Computed values

Compound  Space group  Theory  Result
sodium tetrafluoroberyllate  P21/c  DFT-r2SCAN  hole eff. mass (b direction) 33 m_0; hole mass 11° off the c-axis 38 m_0
LaAuAs2 (lanthanum gold arsenide)  Pnma  DFT-r2SCAN  La 5d PDOS at E_F (states/eV/La atom) 0.083; La 4f PDOS at E_F (states/eV/La atom) 0.040; Au 5d PDOS at E_F (states/eV/Au atom) 0.041; As 4s PDOS at E_F (states/eV/As atom) 0.012; As 4p PDOS at E_F (states/eV/As atom) 0.15